Calculations on the reaction HfCp(NMe2)3 → Hf(C5H5)(NMe2)2* + NMe2* (HfCp(NMe2)3 = (cyclopentadienyl)tris(dimethylamido)hafnium) at a full inhibitor layer of benzenethiol (bound by PhSH → C6H5* + S* + ½ H2; 2.0 per nm²) on clean (110) surface of tungsten (1.48 nm² supercell) with r2SCAN+rVV10 (remark: the inhibitors move aside, over an unknown barrier) yield a Bader charge on the reacting W atom in the transition state of 0.35 e, a Bader charge on the reacting Hf atom in the transition state of 2.28 e and a Bader charge on the reacting N atom in the transition state of -1.18 e.